Calculated properties

Within r2SCAN+rVV10, an O atom (in C3H6O; bonded to C, and to Si of the surface) of reacted acetone (turned into C4H9O (with CH3 from the slab, on Si)) on amorphous SiO2 bearing 2.1 trimethylsiloxy (OSiMe3) groups and 2.1 OH per nm² (θ = 0.69 nm⁻²) (remark: one small patch, and a learned potential made the glass; the surface is metastable, as it has a lower form; other products may be lower) is found to have a length of the O–C bond of 1.44 angstrom, an O–Si(surf) bond length of 1.63 angstrom and a height above the topmost non-hydrogen atom of the adsorbate-free surface of -0.2 angstrom.